Calculated properties

At the r2SCAN level, an O atom (bonded to 3 Ga; 3.21 Å from the defect) at an O vacancy (charge 0; the missing O was bonded to 1 In, 1 Ga and 1 Zn; nearest metals Ga at 1.5 Å, In at 1.9 Å, Zn at 3.0 Å, Zn at 3.4 Å and Zn at 3.7 Å) in amorphous InGaZnO4 of low density (5.24 g/cm³) (remark: such values missed their lab check; a learned potential made the glass) shows a ¹⁷O QCC (C_Q) of 4.49 MHz and a ηQ of 0.60.

According to PBEsol, the band of the Si-O stretch of OH bonded to Hf and Si (mixed with the motion of the slab's own bonds; one mode per cell) at the reacting site before the step O-H* + (O)2HfCl2* → (O)3HfCl* + HCl (earlier: HfCl4 binds at O-H and loses Cl as HCl, then the grafted group loses Cl as HCl to another O-H) on a-SiO2 (4.1 OH/nm²) (1.5 nm² cell) (remark: one small patch, and a learned potential made the glass) has an avg. bond length (stretching bonds) of 1.689 Å.

According to r2SCAN molecular dynamics, the recoil ejection of O from the surface of fluorinated monoclinic HfO2(001), with 7.6 bridging F per nm² (kick along the outward normal to the O atom, which has 3 O-Hf bonds to the surface and lies 1.71 Å below the highest atom, 1.06 nm² cell at 0 K, one trajectory after a recoil of 12.16 eV) has a height gained by the oxygen atom after 45.47 fs of 3.55 Å, a height gained by the oxygen atom after 58.73 fs of 4.07 Å and a height gained by the oxygen atom after 74.39 fs of 4.58 Å.

According to RPBE, the P-doped Σ19 (116)[1-10] symmetric tilt grain boundary of bcc Mo (1.63 solute atoms per nm²) (remark: the same calculation in r2SCAN missed its lab check) has an energy change on moving the solute from its most stable bulk Mo site to the most stable segregation site (negative if bound) of -2.32 eV.

According to rev-vdW-DF2, AlHCl2 adsorbed on Rh(111) has a change in zero-point energy upon adsorption of 0.01 eV, a Bader charge on the adsorbate (net) of 0.52 e, a work function change upon adsorption at one adsorbate per 1.01 nm² of 0.36 eV and a highest adsorbate normal-mode frequency (harmonic approximation) of 1830 1/cm.

At the ωB97M-V//ωB97X-D3(BJ) level, the gas-phase dissociative electron attachment e⁻ + CH2NMe2 → NMe2⁻ + CH2 (parent molecule: dimethylaminomethyl radical) (remark: not checked against measurements) shows a thermodynamic energy threshold E_thr at 0 K of 3.67 eV.

At the HISS level, V_O–N complex near the a-HfO2/a-InGa3Zn2O8 interface (5.8 Å into the amorphous HfO2 from interface 1) (remark: one site in one model; a lower structure may be missing; not checked against measurements) shows an energy required to remove the N atom to a free atom, with the Fermi level at the CBM of amorphous InGa3Zn2O8 of 3.50 eV.

According to rev-vdW-DF2//r2SCAN+rVV10, the reaction H* + H* → H2(g) (recombinative desorption) at the two atoms of one dimer (Si-H and Si-H) on otherwise pristine Si(001)-2×1 surface except for one Ga atom located just underneath the site (2.36 nm² cell) (remark: not checked against measurements) has a reaction energy to the separated products of 1.78 eV, a pre-desorption reaction energy (to adsorbed products) of 1.71 eV and a desorption energy of the gas-phase product of 0.07 eV.

According to HSE06, Rh on Si's site in diamond cubic Si (Fd-3m) (in its lowest form at each charge) (remark: the spin is unsure) has a change in charged-state formation energy at EF = VBM, q = -1, hydrostatic ΔV/V = -1.5% of -56 meV, a change in charged-state formation energy at EF = VBM, q = -1, hydrostatic ΔV/V = +1.5% of 51 meV, a ΔEf at -2% biaxial strain in the (001) plane, lowest-energy defect orientation, q = -1, EF = E_VBM of -415 meV, a ΔEf at +2% biaxial strain in the (001) plane, lowest-energy defect orientation, q = -1, EF = E_VBM of -252 meV, a formation energy at -1% strain under [110] uniaxial stress relative to the unstrained crystal, charge state -1, energetically most favourable orientation, Fermi level at the valence band maximum of -152 meV and a formation energy at +1% strain under [110] uniaxial stress relative to the unstrained crystal, charge state -1, energetically most favourable orientation, Fermi level at the valence band maximum of -149 meV.

According to r2SCAN, an O atom (bonded to 2 In and 1 Zn; 3.86 Å from the defect) at interstitial H (charge -1; as a hydroxyl; nearest metals Zn at 2.4 Å, Zn at 2.4 Å, In at 2.5 Å, In at 2.6 Å and Zn at 3.4 Å) in amorphous indium zinc oxide with an atomic In:Zn ratio of 1:3 (remark: such values missed their lab check; a learned potential made the glass; it may ionize in a larger cell; metals trap two of the electrons, and in HSE06 such forms are almost never as stable as charge +1) has a ¹⁷O QCC (C_Q) of 2.98 MHz and a ηQ of 0.58.

According to rev-vdW-DF2, the surface reaction CNH_ads → CN_ads + H_ads on single-crystal Ru(10-15) has a breaking N-H bond distance at the TS of 1.46 Å, a rigid-slab imaginary frequency at the first-order saddle point, given as a positive number of 1204 1/cm, a q_Bader(ads) at the TS of -0.87 e and a ZPE correction to the forward barrier of -0.17 eV.

At the r2SCAN level, a freestanding 3.06-nm-thick (100)-oriented thin film of Al3Sc (Pm-3m, #221) (15 atomic layers, both faces Al-terminated, 300 K, current along [011]) (remark: not checked against measurements) shows a ballistic conductance normalised to width of 20.7 G₀/nm, a ballistic conductance per unit area of 0.523 ×10¹⁵ S/m², a ballistic conductance per unit area relative to bulk of 0.916 and an electrical conductivity normalized to the bulk value for the same constant relaxation time of 0.871.

At the PBEsol on HSE06 geometries level, Mg_Al in alpha-Al2O3 (charge 0, spin 1/2, about C1 symmetry, nucleus: O with 3 Al at 1.84 to 1.91 Å and 1 Mg at 2.10 Å, 2.68 Å from the atom with the most spin) shows a ¹⁷O Fermi contact term of -1.43 MHz, a ¹⁷O dipolar hyperfine coupling T (A∥ = a_iso + 2T) of -6.23 MHz, a nuclear quadrupole coupling constant of ¹⁷O of 3.10 MHz and a N↑ − N↓ in the atom's Voronoi cell of 0.037 electrons.

According to B3LYP-D4/C-PCM, the intermediate in the aqueous cleavage of the Si-Si bond of Si(SiH3)(NH2)(OH)-SiH3 (a cluster model of silicon with nitrogen) by water (3 further explicit waters, in pure water, associative path; at this point: adduct) has a length of the Si–Si bond to the leaving group of 2.353 Å.

According to HSE06, O on N's site in Si2N2O (Cmc21) (in its lowest form at each charge) (remark: not checked against measurements) has a min eig(Pij), elastic dipole tensor, q = -1, EF − E_VBM = 0 (positive for expansion) of -9.8 eV, an elastic dipole tensor, middle principal component, q = -1, EF at VBM, positive if the defect expands the lattice of 2.4 eV and a largest elastic dipole eigenvalue at charge -1, Fermi energy at the valence-band maximum (positive if the lattice expands) of 11.3 eV.

According to r2SCAN+rVV10, cubic zinc-blende AlN with 66.7% of the cations substituted by Sc (stress-free, one quasi-random Sc32Al16N48 cell) has a cell volume per cation of 25.91 Å^3.

According to CCSD(T)//ωB97X-D3(BJ), the gas-phase dissociative electron attachment e⁻ + GeH2Me2 → GeH2Me + CH3⁻ (remark: not checked against measurements) has a thermodynamic energy threshold E_thr at 0 K of 3.33 eV.

At the r2SCAN molecular dynamics level, the recoil ejection of W from the surface of initially adsorbate-free W(110) slab with H added at an areal density of 14.2 nm⁻² (kick along the outward normal to the W atom, which has 10 W-W and 3 W-H bonds to the surface and lies 1.10 Å below the highest atom, 0.85 nm² cell at 0 K, one trajectory after a recoil of 11.39 eV) shows a mag. moment on the W (atomic spheres, 16.19 fs) of 0.00 μB, a mag. moment on the W (atomic spheres, 31.59 fs) of 1.42 μB, a mag. moment on the W (atomic spheres, 48.99 fs) of 2.13 μB, a mag. moment on the W (atomic spheres, 69.98 fs) of 2.71 μB, a mag. moment on the W (atomic spheres, 96.1 fs) of 3.53 μB and a mag. moment on the W (atomic spheres, 129.1 fs) of 4.03 μB.

According to PBEsol, wurtzite GaN with Lu on 8.33% of the cation sites ((0001) film at +2% biaxial strain, one quasi-random Ga44Lu4N48 cell, single domain) (remark: not checked against measurements) has a C11 of 284 GPa, a C12 of 104 GPa, a C13 of 94 GPa, a C33 of 288 GPa and a C44 of 88 GPa.

According to r2SCAN + T-matrix and Boltzmann transport, Y_Si in beta-Si3N4 (charge -1, no free-carrier scattering, 1e20 defects/cm³) (remark: this method missed its lab check on dopants that give free carriers; the defect's scattering is probably a little low; this method makes the pure crystal's conductivity far too high) has an in-plane (⊥ c) lattice thermal conductivity at 300 K of 43.3 W/(m K) and a c-axis lattice thermal conductivity κL at 300 K of 76.8 W/(m K).

At the r2SCAN on HSE06 geometries level, Cu on Zr's site in monoclinic ZrO2 (P21/c) (charge 0, spin 1/2, about C1 symmetry, nucleus: O with 3 Zr at 2.07 to 2.18 Å, 2.67 Å from the atom with the most spin) shows a nuclear quadrupole coupling constant of ¹⁷O of 0.96 MHz and a N↑ − N↓ in the atom's Voronoi cell of 0.035 electrons.

According to PBE0-D3(BJ)//ωB97X-D3(BJ), the gas-phase dissociative electron attachment e⁻ + LaMe2 → LaMe⁻ + CH3 (remark: not checked against measurements) has a thermodynamic energy threshold E_thr at 0 K of 1.92 eV.

At the HSE06 on r2SCAN+rVV10 geometries level, AlN with 50% cation-site Cr doping in the layered-hexagonal (h-BN-type) phase, layers held planar (stress-free, one quasi-random Al24Cr24N48 cell) (remark: this method missed its lab check; a structure has almost no gap, so the k-mesh may be too coarse) shows a calculated bandgap (counting any defect levels) of 1.03 eV.

According to r2SCAN on HSE06 geometries, Si_Hf in HfZrO4 (Pc, #7) (polar orthorhombic phase, Hf and Zr in alternate (001) planes, charge -1, spin 1/2, about C1 symmetry, nucleus: O with 2 Zr at 2.06 to 2.14 Å and 1 Hf at 2.09 Å, 2.8 Å from the atom with the most spin) (remark: in a test radical the isotropic part was over 25% off the all-electron value) has a ¹⁷O Fermi contact term of -27.1 MHz and a ¹⁷O dipolar hyperfine coupling T (A∥ = a_iso + 2T) of -3.55 MHz.

At the HISS level, In_Ga–V_N in GaN (net spin 1 μB at charge +2 and 0 μB at charge +1) (remark: from an extrapolated curve; such barriers missed their lab check, and real ones can be far lower) shows a classical activation energy for electron capture at charge +2, from the CC diagram of 1.90 eV.

At the ωB97M-V//ωB97X-D3(BJ) level, gaseous (CF3CO)2O (name: trifluoroacetic anhydride) shows a VIE of 11.95 eV, an IE_ad of 11.17 eV and an EA (adiabatic) of 1.22 eV.

According to PBEsol, anatase TiO2 with 1 Sn for Ti in 8 formula units ((101) film at 0% biaxial strain, space group P-42m, the ideal anatase cell's axes) (remark: the same calculation in r2SCAN+rVV10 missed its lab check; r2SCAN+rVV10 missed a lab check of how strain shifts anatase's soft mode) has a soft phonon frequency for polarization along a of 114 1/cm, an ω_soft (E ∥ b) of 114 1/cm, a soft TO mode frequency for E ∥ c of 294 1/cm, a fractional soft-mode contribution to ε_ion along a of 0.21, a relative weight of the soft mode in the phonon part of the permittivity (E ∥ b) of 0.21 and a soft-mode dielectric strength normalised to the sum over all polar phonons (E ∥ c) of 0.34.

At the rev-vdW-DF2 level, gaseous Ru(cod)(C6H4F2) (C6H4F2 has SMILES Fc1ccc(F)cc1) (from the crystal with space group P212121, 4 formula units per primitive cell) shows a net dipole moment of 0.87 D and an average Ru–C bond length of 2.205 Å.

At the scalar-relativistic CCSD(T) level, the Tc–Lu pair (neutral atoms, isolated) (lowest electronic state found, relative to the separate atoms) (remark: not checked against measurements) shows a potential energy of interaction with the atoms 1.5 Å apart of 13.91 eV, a potential energy of interaction with the atoms 1.6 Å apart of 7.163 eV and a potential energy of interaction with the atoms 2 Å apart of -1.670 eV.

According to r2SCAN+rVV10, the reaction C (second layer) + Si (top layer) → C (top layer) + Si (second layer) (direct exchange between the top two layers; the two bonded atoms swap places directly, with no adatom or vacancy to help) on H-covered Si(001)-2×1 (2.36 nm² cell) (remark: a structure isn't fully relaxed; its electronic state is in doubt) has a zero-point vibrational energy correction to the barrier height of 0.00 eV.

According to ωB97M-V//ωB97X-D3(BJ), the gas-phase dissociative electron attachment e⁻ + tBuBr → CH3CBrCH3⁻ + CH3 (parent molecule: tert-butyl bromide) (remark: not checked against measurements) has a thermodynamic energy threshold E_thr at 0 K of 3.01 eV.

According to HSE06 on r2SCAN geometries, an H atom (neighbours In at 1.77 Å (which has 4 O), In at 1.86 Å (4 O); nearest O at 2.50 and 2.83 Å; H at 2.21 Å) at an O vacancy holding two H (charge 0; as two H on metals; the missing O was bonded to 3 In; nearest metals In at 2.0 Å, In at 2.2 Å, In at 2.3 Å, Ga at 3.0 Å and Zn at 3.1 Å) in amorphous oxide with a metal composition of In:Ga:Zn = 4:2:3 (remark: such values missed their lab check, which had only other elements; a learned potential made the glass) has a nuclear quadrupole coupling constant C_Q of ²H of 0.095 MHz and a ηQ of 0.08.